Relaxed structures from a DFT study of N on O's site next to Y on Zr's site in HfZrO4 (Pc); polar orthorhombic phase, Hf and Zr in alternate (001) planes, at a 3-fold site of O

They can include metastable forms, forms that only their symmetry keeps from distorting, and reference structures, such as a clean host or a free molecule. Many lattices were held, and may come from another functional. Learned potentials proposed many of the starting structures, and made any amorphous part.

A supercell with the defect (16 Hf, 1 N, 63 O, 1 Y and 15 Zr atoms, charge +1, net moment 1 μB), relaxed in r2SCAN:
96
Lattice="10.5309 0 -0.0159 -0.0154 5.0511 10.1562 5.2654 -10.1022 -0.008" pbc="T T T"
Hf 5.431 -8.947 0.005
Hf 10.695 -8.932 -0.011
Hf 8.085 -6.236 -0.004
Hf 10.686 -3.877 0.017
Hf 2.821 -1.149 0.008
O 6.681 -5.323 1.241
O 11.946 -5.292 1.239
O 4.053 -4.903 1.21
O 6.73 -0.128 1.215
O 9.323 0.179 1.25
O 3.985 0.255 1.219
O 9.317 -4.868 1.27
O 1.404 -0.224 1.276
O 3.317 -2.224 1.722
O 5.962 -7.991 1.838
O 11.207 -7.928 1.805
O 8.6 -7.202 1.844
O 13.867 -7.233 1.757
O 5.988 -3.019 1.752
O 8.584 -2.171 1.804
O 11.244 -2.915 1.864
Zr 13.088 -3.938 2.38
Zr 5.113 -6.269 2.498
Zr 7.716 -3.894 2.488
Y 5.172 -1.182 2.518
Zr 10.369 -1.194 2.511
Zr 2.489 1.167 2.517
Zr 7.753 1.193 2.525
Zr 10.391 -6.225 2.556
O 6.532 -5.314 3.802
O 11.77 -5.019 3.815
O 3.902 -4.927 3.753
O 9.077 -4.86 3.835
O 9.15 0.192 3.812
O 1.234 -0.233 3.862
O 6.574 -0.115 3.866
O 3.896 0.257 3.861
O 12.417 -7.8 4.293
O 2.731 -2.753 4.325
O 7.009 -2.785 4.294
O 9.844 -2.219 4.345
O 9.841 -7.181 4.399
O 15.074 -7.238 4.351
O 1.93 2.125 4.411
N 4.058 -2.442 4.52
Hf 8.062 -6.279 5.07
Hf 13.337 -6.182 5.058
Hf 5.508 -4.029 5.076
Hf 10.554 -3.949 5.129
Hf 8.073 -1.157 5.06
Hf 5.488 1.211 5.073
Hf 10.673 1.198 5.077
Hf 2.774 -0.848 5.211
O 6.676 -5.257 6.34
O 11.917 -5.219 6.317
O 14.558 -4.835 6.313
O 6.691 -0.192 6.342
O 9.303 0.18 6.336
O 9.276 -4.879 6.353
O 11.899 -0.083 6.423
O 4.076 0.271 6.374
O 11.266 -2.807 6.732
O 5.935 -2.886 6.843
O 8.593 -2.2 6.85
O 0.655 2.211 6.911
O 5.968 2.171 6.886
O 3.301 2.906 6.919
O 8.567 2.901 6.865
O 3.276 -2.063 6.978
Zr 10.375 -6.252 7.627
Zr 15.601 -6.229 7.619
Zr 7.711 -3.858 7.641
Zr 12.99 -3.833 7.59
Zr 5.108 -1.191 7.625
Zr 10.359 -1.173 7.622
Zr 7.738 1.187 7.616
Zr 2.45 1.261 7.716
O 6.469 -5.233 8.895
O 11.741 -5.225 8.867
O 9.12 -4.862 8.868
O 14.361 -4.847 8.876
O 6.497 -0.195 8.886
O 11.722 -0.173 8.915
O 3.841 0.181 8.891
O 9.113 0.191 8.9
O 7.158 -2.865 9.445
O 12.391 -2.846 9.378
O 4.544 -2.2 9.446
O 9.784 -2.204 9.402
O 7.164 2.202 9.415
O 4.524 2.848 9.417
O 9.793 2.866 9.445
O 1.872 2.199 9.49
Hf 13.321 -1.196 10.093
Hf 5.443 1.161 10.127
Hf 8.055 3.891 10.137

A supercell with the defect (16 Hf, 1 N, 63 O, 1 Y and 15 Zr atoms, charge +1, net moment 1 μB), relaxed in HSE06:
96
Lattice="10.5309 0 -0.0159 -0.0154 5.0511 10.1562 5.2654 -10.1022 -0.008" pbc="T T T"
Hf 5.428 -8.941 0.015
Hf 10.691 -8.924 -0.002
Hf 8.082 -6.24 0.007
Hf 10.682 -3.872 0.025
Hf 2.817 -1.155 0.02
Hf 8.067 -1.165 -0.009
O 11.955 -5.284 1.243
O 4.062 -4.912 1.22
O 6.739 -0.117 1.222
O 3.992 0.245 1.226
O 6.691 -5.31 1.252
O 9.325 -4.876 1.279
O 1.413 -0.214 1.286
O 9.333 0.168 1.256
O 13.88 -7.247 1.745
O 6.011 -2.997 1.734
O 3.337 -2.246 1.703
O 5.976 -7.975 1.824
O 11.219 -7.912 1.793
O 8.613 -7.216 1.831
O 8.6 -2.186 1.792
O 11.26 -2.899 1.85
Zr 13.086 -3.943 2.381
Zr 5.111 -6.272 2.509
Zr 7.714 -3.89 2.5
Y 5.174 -1.177 2.521
Zr 10.366 -1.196 2.52
Zr 2.488 1.169 2.524
Zr 7.752 1.199 2.535
Zr 10.387 -6.226 2.564
O 6.516 -5.3 3.808
O 11.751 -4.998 3.813
O 3.884 -4.938 3.756
O 9.065 -4.872 3.841
O 9.141 0.181 3.813
O 1.229 -0.228 3.871
O 6.567 -0.103 3.87
O 3.885 0.252 3.865
O 12.407 -7.785 4.276
O 15.066 -7.252 4.333
O 7.009 -2.779 4.284
O 2.76 -2.732 4.297
O 9.839 -2.231 4.329
O 9.832 -7.189 4.384
O 1.919 2.139 4.39
N 4.064 -2.439 4.508
Hf 8.059 -6.285 5.079
Hf 13.338 -6.189 5.07
Hf 5.511 -4.021 5.092
Hf 10.543 -3.948 5.141
Hf 8.07 -1.158 5.068
Hf 5.487 1.217 5.08
Hf 10.675 1.202 5.085
Hf 2.78 -0.852 5.223
O 6.687 -5.243 6.347
O 11.926 -5.207 6.321
O 14.57 -4.848 6.32
O 6.703 -0.18 6.349
O 9.315 0.169 6.342
O 9.284 -4.894 6.364
O 11.915 -0.07 6.431
O 4.091 0.254 6.377
O 11.274 -2.793 6.72
O 5.947 -2.873 6.838
O 8.605 -2.217 6.835
O 0.668 2.229 6.896
O 5.979 2.188 6.871
O 3.313 2.885 6.903
O 8.58 2.883 6.852
O 3.286 -2.079 6.972
Zr 10.37 -6.257 7.639
Zr 15.598 -6.232 7.631
Zr 12.984 -3.831 7.597
Zr 5.102 -1.196 7.636
Zr 10.356 -1.175 7.628
Zr 7.733 1.189 7.625
Zr 7.71 -3.855 7.652
Zr 2.448 1.264 7.727
O 6.451 -5.219 8.898
O 11.721 -5.212 8.87
O 9.101 -4.877 8.873
O 14.342 -4.86 8.878
O 6.479 -0.182 8.89
O 11.704 -0.161 8.918
O 3.823 0.168 8.894
O 9.096 0.179 8.903
O 7.149 -2.853 9.432
O 12.38 -2.835 9.363
O 4.534 -2.211 9.434
O 9.773 -2.214 9.386
O 7.15 2.216 9.395
O 4.51 2.832 9.397
O 9.78 2.854 9.43
O 1.858 2.212 9.473
Hf 13.319 -1.203 10.101
Hf 5.441 1.167 10.137

A supercell with the defect (16 Hf, 1 N, 63 O, 1 Y and 15 Zr atoms, charge +1, net moment 1 μB), relaxed in PBEsol:
96
Lattice="10.5309 0 -0.0159 -0.0154 5.0511 10.1562 5.2654 -10.1022 -0.008" pbc="T T T"
Hf 5.43 -8.948 0.005
Hf 10.694 -8.934 -0.011
Hf 8.086 -6.238 -0.004
Hf 10.684 -3.876 0.018
Hf 2.821 -1.149 0.005
O 6.68 -5.321 1.248
O 11.944 -5.296 1.246
O 4.055 -4.907 1.216
O 6.728 -0.13 1.223
O 3.984 0.25 1.228
O 9.316 -4.871 1.279
O 1.403 -0.224 1.283
O 9.322 0.177 1.258
O 5.994 -3.01 1.747
O 3.324 -2.232 1.712
O 5.967 -7.986 1.835
O 11.211 -7.927 1.804
O 8.605 -7.207 1.842
O 13.872 -7.238 1.754
O 8.593 -2.178 1.799
O 11.25 -2.911 1.86
Zr 13.088 -3.943 2.374
Zr 5.11 -6.268 2.499
Zr 7.712 -3.896 2.488
Y 5.166 -1.18 2.52
Zr 10.368 -1.195 2.511
Zr 2.484 1.166 2.516
Zr 7.75 1.19 2.524
Zr 10.388 -6.225 2.556
O 6.528 -5.314 3.804
O 11.769 -5.012 3.819
O 3.898 -4.922 3.757
O 9.072 -4.861 3.839
O 9.148 0.192 3.815
O 1.232 -0.231 3.865
O 6.573 -0.118 3.869
O 3.898 0.263 3.863
O 12.416 -7.8 4.284
O 15.073 -7.235 4.345
O 7.015 -2.788 4.29
O 2.75 -2.734 4.29
O 9.846 -2.217 4.341
O 9.842 -7.177 4.396
O 1.93 2.123 4.405
N 4.065 -2.434 4.516
Hf 8.06 -6.278 5.07
Hf 13.336 -6.181 5.057
Hf 5.506 -4.02 5.074
Hf 10.548 -3.95 5.133
Hf 8.076 -1.158 5.06
Hf 5.491 1.212 5.071
Hf 10.674 1.198 5.076
Hf 2.78 -0.842 5.214
O 6.673 -5.255 6.348
O 11.914 -5.219 6.324
O 14.555 -4.833 6.32
O 6.692 -0.189 6.348
O 9.305 0.179 6.344
O 9.271 -4.883 6.361
O 11.899 -0.084 6.434
O 4.081 0.272 6.384
O 11.267 -2.807 6.733
O 5.941 -2.879 6.84
O 8.598 -2.204 6.849
O 0.659 2.216 6.905
O 5.973 2.176 6.883
O 3.304 2.901 6.915
O 8.57 2.897 6.859
O 3.277 -2.07 6.972
Zr 10.371 -6.252 7.625
Zr 15.595 -6.226 7.614
Zr 7.705 -3.858 7.64
Zr 12.985 -3.837 7.591
Zr 5.104 -1.19 7.624
Zr 10.357 -1.174 7.623
Zr 7.736 1.185 7.615
Zr 2.445 1.262 7.718
O 6.465 -5.235 8.898
O 11.738 -5.228 8.871
O 9.118 -4.861 8.871
O 14.357 -4.848 8.88
O 6.493 -0.197 8.889
O 11.717 -0.173 8.921
O 3.837 0.18 8.894
O 9.109 0.19 8.904
O 7.157 -2.869 9.441
O 12.389 -2.85 9.373
O 4.543 -2.201 9.437
O 9.785 -2.202 9.4
O 7.163 2.198 9.408
O 4.522 2.847 9.407
O 9.791 2.866 9.435
O 1.87 2.197 9.486
Hf 13.321 -1.199 10.092
Hf 5.443 1.162 10.125
Hf 8.055 3.887 10.138

A supercell with the defect (16 Hf, 1 N, 63 O, 1 Y and 15 Zr atoms, charge +1, net moment 1 μB), relaxed in RPBE:
96
Lattice="10.5309 0 -0.0159 -0.0154 5.0511 10.1562 5.2654 -10.1022 -0.008" pbc="T T T"
Hf 5.433 -8.95 -0.004
Hf 10.688 -3.879 0.007
O 6.668 -5.335 1.234
O 11.933 -5.305 1.237
O 4.041 -4.895 1.203
O 6.715 -0.145 1.213
O 9.309 0.189 1.247
O 3.974 0.262 1.218
O 9.304 -4.86 1.266
O 1.391 -0.237 1.269
O 3.298 -2.21 1.74
O 11.196 -7.94 1.827
O 13.856 -7.226 1.774
O 5.964 -3.037 1.779
O 8.571 -2.162 1.824
O 5.951 -8.003 1.86
O 8.59 -7.193 1.866
O 11.23 -2.929 1.884
Zr 13.082 -3.937 2.371
Zr 5.108 -6.266 2.486
Zr 10.387 -6.221 2.547
Zr 7.711 -3.898 2.478
Y 5.161 -1.185 2.509
Zr 10.366 -1.195 2.499
Zr 2.484 1.162 2.507
Zr 7.747 1.184 2.512
O 3.91 -4.914 3.741
O 6.542 -5.332 3.79
O 11.783 -5.036 3.809
O 9.084 -4.843 3.824
O 1.239 -0.243 3.843
O 9.156 0.205 3.802
O 3.911 0.265 3.847
O 6.575 -0.139 3.854
O 12.442 -7.828 4.309
O 2.718 -2.767 4.339
O 7.024 -2.802 4.303
O 9.866 -7.157 4.417
O 15.095 -7.212 4.369
O 9.866 -2.197 4.36
O 1.955 2.098 4.434
N 4.052 -2.436 4.525
Hf 13.336 -6.181 5.049
Hf 8.075 -1.159 5.049
Hf 8.065 -6.277 5.063
Hf 5.504 -4.029 5.058
Hf 10.562 -3.945 5.118
Hf 5.492 1.208 5.063
Hf 10.67 1.197 5.066
Hf 2.772 -0.838 5.197
O 6.662 -5.269 6.336
O 11.907 -5.228 6.315
O 9.264 -4.863 6.346
O 14.545 -4.82 6.31
O 6.675 -0.203 6.335
O 9.288 0.194 6.333
O 11.88 -0.099 6.418
O 4.063 0.29 6.373
O 11.258 -2.818 6.753
O 5.927 -2.891 6.853
O 8.584 -2.187 6.869
O 0.645 2.197 6.931
O 5.959 2.161 6.907
O 3.289 2.923 6.944
O 8.555 2.914 6.886
O 3.265 -2.051 6.994
Zr 10.373 -6.246 7.615
Zr 15.599 -6.223 7.606
Zr 7.706 -3.86 7.629
Zr 12.989 -3.836 7.582
Zr 5.105 -1.187 7.614
Zr 10.354 -1.171 7.613
Zr 7.736 1.183 7.606
Zr 2.445 1.255 7.703
O 6.482 -5.249 8.884
O 11.756 -5.241 8.856
O 9.134 -4.842 8.857
O 14.375 -4.831 8.868
O 6.51 -0.213 8.875
O 11.733 -0.189 8.905
O 3.854 0.199 8.882
O 9.124 0.206 8.891
O 12.412 -2.871 9.396
O 9.806 -2.183 9.417
O 7.188 2.175 9.435
O 4.552 2.876 9.437
O 7.177 -2.888 9.458
O 4.566 -2.18 9.458
O 1.897 2.173 9.505
O 9.816 2.889 9.461
Hf 10.681 -3.886 10.137
Hf 8.072 -1.185 10.142
Hf 13.323 -1.195 10.083
Hf 5.446 1.159 10.118
Hf 2.808 3.903 10.149
Hf 8.057 3.891 10.127
